Formula; Space group; System; Theory; Remark; Result
amorphous InGaZnO4 capped with amorphous Al2O3; -; "O atom (bonded to 3 Al at 1.76 to 1.89 Å; 2.7 Å from the defect's centre; 2.4 Å into the amorphous Al2O3 from the interface) at an O vacancy (charge +2; 2.0 Å into the amorphous Al2O3 from the interface) in a stack"; r2SCAN ΔSCF on HSE06 geometries; "atoms' shifts narrowly missed their lab check; one small model of the interface; includes a wider rearrangement of the stack"; O 1s BE shift (reference: mean peak position inside the amorphous Al2O3, defect absent) -0.04 eV
reaction RhCl(CO)2* → Rh(CO)2* + Cl* on Si-terminated MnP-type RhSi(011) (axes b < a < c) precovered with 3.8 N(CH3)2 per nm²; -; surface cell area 1.58 nm²; r2SCAN+rVV10//rev-vdW-DF2; "the same calculation in rev-vdW-DF2 missed its lab check on clean surfaces' barriers; the saddle has no imaginary mode on a rigid slab"; "Ea from the adsorbed reactant 0.33 eV; saddle-point energy with respect to the gaseous reactant -3.40 eV; ΔΔE_TS (covered − clean, each vs. gas phase) 0.21 eV"
HfO2-covered Si(001); -; "O atom (bonded to 2 Si at 1.62 to 1.70 Å with an angle of 133°; 1.6 Å from the defect's centre; 0.1 Å into the Si from the interface) at a Si dangling bond (backed by two Si and one O) (charge +1; 0.9 Å into the Si from the interface) in a stack"; HSE06 ΔSCF; "atoms' shifts narrowly missed their lab check; one small model of the interface"; O 1s chemical shift relative to the same atom in the absence of the defect 0.67 eV
AlOF in the amorphous phase; -; ligand transfer F* + GeCl4 → Cl* + GeFCl3, which hands Cl to a top Al atom (originally bonded to 4 F and 2 O), 1.39 nm² surface cell; rev-vdW-DF2//r2SCAN+rVV10; "r2SCAN+rVV10 missed its lab check on barriers; one site of one small amorphous model; the starting site has a lower form"; "intrinsic activation energy (relative to the adsorbed reactant) 0.94 eV; energy of the transition state relative to the isolated reactants 0.52 eV; Ea,rev (from the adsorbed products) 0.90 eV; maximum energy climb along the path through desorption, from any state to a later one 0.94 eV"
glassy MgSiO3; -; reaction Mg-O + NH3 → Mg-NH2 + H-O of one molecule with one Mg-O bond, mean value for 3 representative bonds; rev-vdW-DF2 on r2SCAN+rVV10 geometries; "barely checked against measurements; a learned potential made the glass; probably about 0.2 eV too low, to judge by coupled cluster on molecules; the search is unsure in glasses with a metal; at some sites the attacked bond doesn't fully break; at some sites a higher saddle may lie on the way"; ETS (vs. free gas + empty glass) 2.25 eV
otherwise clean Ge(001)-2×1; -; reaction H* + Br* → HBr(g) (recombinative desorption) at the two atoms of one dimer (Ge-H and Sn-Br), 2.56 nm² cell; RPBE//r2SCAN+rVV10; "not checked against measurements; other bonds change too"; overall reaction energy, products separated 1.33 eV
N-covered Nb(110) at a coverage of 13.0 N atoms/nm², starting from the clean surface; -; 0.92 nm² surface cell; rev-vdW-DF2//r2SCAN+rVV10; "a rebuilt layer, which a real surface needn't reach; r2SCAN+rVV10 missed its lab check on level shifts"; "WF 4.35 eV; work-function difference, modified minus unmodified surface -0.37 eV"
diplatinum silicide (Pt2Si); I4/mmm; [100] tensile deformation with full transverse and shear relaxation; r²SCAN; -; Young's modulus E in the linear elastic regime 147 GPa